DFT results

| compound | symmetry | functional | N(EF) [per eV per atom] |
|---|---|---|---|
| Ba4Ir | Fdd2 | r2SCAN | 0.56 |
| AgAl6Zn2 | C2/c | r2SCAN | 0.34 |
| Ir4Si3TiY2 | P-4m2 | r2SCAN | 0.45 |
| Al7Sc | Fm-3m | r2SCAN | 0.44 |